Calculated properties

1. cubic ScCoNiGa (F-43m, cubic), neutral Sc-on-Ga antisite defect, 32-atom cell: DFT-PBEsol density of states within about 0.4 eV of the Fermi level 0.693 states/eV per atom, net spin moment of the cell 0.000 μB, largest spin moment on one atom 0.000 μB
2. monoclinic GeSeTe (P21/m, monoclinic): DFT (LDA) (remark: doubtful: it includes the strain energy of another functional's geometry) formation energy -0.1 eV/atom